DFT results

* MgPt5P (P4/mmm): DFT-r2SCAN ω_p (E ∥ a) 4.4 eV, plasma energy along the c axis 4.5 eV
* PdPb₂Cl₆ (P2₁/c): r2SCAN+rVV10 lead phonon band centre 58 cm-1, palladium phonon band centre 152 cm-1, chlorine phonon band centre 165 cm-1